According to r2SCAN, In on Cd's site next to a vacancy of Te in zinc-blende CdTe (F-43m) (charge +1, atom: Te with 3 Cd at 2.81 to 2.84 Å and 1 In at 3.11 Å, 3.1 Å from the defect) has a ground-state partial charge on tellurium from Bader analysis of -0.62 e and a Bader charge difference Δq of Te (defective minus pristine crystal) of -0.02 e.